Calculated properties

| compound | space group | system | theory | result |
|---|---|---|---|---|
| ordered Cd₀.₇₅Zn₀.₂₅S | Cmmm | same cell size and shape as Cd₃ZnSe₄ | DFT (PBEsol) | average nearest-neighbour interatomic distance 2.575 Å; mean radius of the first coordination shell around the sulfur site 2.722 Å |
| AsN₄Sc₂Ta | P6̄m2 | same cell size and shape as Sc₂TaSbN₄ | DFT (PBE) | average nearest-neighbour interatomic distance 2.269 Å; average of the 6 shortest interatomic distances from the As site 2.378 Å |
| Ni4GeSi3 | R3 | -1.5% biaxial strain in the (11-20) plane, other dimensions held | DFT (PBEsol) | average nearest-neighbour interatomic distance 2.340 Å; shortest center-to-vertex distance in the Si coordination polyhedron 2.315 Å; maximum first-shell bond length around silicon 2.796 Å |
| 1T-NbTe₂ | P3̄m1 | under +3.38% shear between [11̄00] and [0001] | PBE+D3(BJ) | average nearest-neighbour interatomic distance 2.784 Å; shortest center-to-vertex distance in the Te coordination polyhedron 2.784 Å; maximum first-shell bond length around tellurium 2.797 Å |
| AgTe₃ | Im3̄m | uniaxial [111] strain of +1.5%, laterally clamped | DFT (PBE) | average nearest-neighbour interatomic distance 3.088 Å; shortest center-to-vertex distance in the Ag coordination polyhedron 3.088 Å; maximum first-shell bond length around silver 3.088 Å |
| hexagonal WO3 | P6/mmm | +1% uniaxial strain along [11-20], other dimensions held | DFT (PBE) | average nearest-neighbour interatomic distance 1.922 Å; shortest center-to-vertex distance in the W coordination polyhedron 1.917 Å; maximum first-shell bond length around tungsten 1.935 Å |
| PtS₂Se₂Ti | P2/m | same cell size and shape as HfPtS₂Se₂ | PBE+D3(BJ) | average nearest-neighbour interatomic distance 2.469 Å; average of the 6 shortest interatomic distances from the Ti site 2.504 Å |
| Fe2SnSi | P-6m2 | on the lattice of Fe2GeSi | DFT (PBEsol) | average nearest-neighbour interatomic distance 2.342 Å; average of the 6 shortest interatomic distances from the Sn site 2.446 Å |
| Ti4C3N | R-3m | on the lattice of Hf4C3N | DFT (PBEsol) | average nearest-neighbour interatomic distance 2.262 Å; average of the 6 shortest interatomic distances from the Ti site 2.291 Å |
| BaPCl | I4mm | on the lattice of CaPCl | DFT (PBEsol) | average nearest-neighbour interatomic distance 2.531 Å; average of the 5 shortest interatomic distances from the Ba site 3.058 Å |
| BiS₃Sb | - | 2D sheet, biaxially strained in plane by +3% | DFT (PBE) | average nearest-neighbour interatomic distance 2.785 Å; thickness d from the bottommost to the topmost atom 6.367 Å; shortest center-to-vertex distance in the Sb coordination polyhedron 2.721 Å; maximum first-shell bond length around antimony 2.956 Å |
| CsCl-type MoTa | - | +1.5% biaxial strain in (111), no Poisson relaxation | DFT (PBE) | average nearest-neighbour interatomic distance 2.797 Å; shortest center-to-vertex distance in the Ta coordination polyhedron 2.797 Å; maximum first-shell bond length around tantalum 2.834 Å |